Q: What does RPBE give for La₂MoN₂O₂ (P6̄m2)?
A: The net moment is 0.2 μB per atom.

Task: estimate the rev-vdW-DF2 result for WV₃Se₂Te₆ (P3m1).
Answer: net moment 0.2 μB per atom

Task: estimate the r²SCAN result for VSnS₄ (Cmmm) (at 3 GPa).
Answer: net moment 0.2 μB per atom

Q: What does LAK give for CoAl (R-3m) (+1% biaxial strain in the (0001) plane)?
A: The net moment is 0.7 μB per atom.

Task: estimate the PBE result for NbFe6Ge6 (P6/mmm).
Answer: net moment 0.9 μB per atom

Q: What does PBEsol give for NiAlCo (P3m1) (on the lattice of NiIrCo)?
A: The net moment is 0.0 μB per atom.

Task: estimate the rev-vdW-DF2 result for TaNi₃ (I4/mmm) (on the lattice of TaPd3).
Answer: net moment 0.0 μB per atom

Q: What does LDA (VWN) give for MnIr₂Au (Pmm2) (on the lattice of MnCo2Au)?
A: The net moment is 0.8 μB per atom.

Task: estimate the PBEsol result for hexagonal gadox (P3̄m1).
Answer: net moment 2.8 μB per atom

Task: estimate the RPBE result for CoFe (Pm3̄m) (+2% uniaxial strain along [111]).
Answer: net moment 2.3 μB per atom
As measured, unstrained CoFe (CuZn type, Pm-3m) has a saturation moment per atom of 2.35 μB (0 K, ordered state).

Task: estimate the WC result for TaTiO₄ (Cmmm) (-1.5% biaxial strain in the (100) plane).
Answer: net moment 0.1 μB per atom

Q: What does LDA give for InNiBr₃ (Pnma)?
A: The net moment is 0.4 μB per atom.

Q: What does vdW-DF give for WFeCo₂P₂ (Pmc2₁) (-4.5% biaxial strain in the (001) plane)?
A: The net moment is 0.5 μB per atom.

Q: What does PW91 give for InCrO₃ (Pna2₁) (+1.6% biaxial strain in the (100) plane)?
A: The net moment is 0.6 μB per atom.

Q: What does r²SCAN give for MgCoMo₂O₈ (C2/m)?
A: The net moment is 0.2 μB per atom.

Task: estimate the PBEsol result for NiW (R3̄m) (on the lattice of NiFe).
Answer: net moment 0.0 μB per atom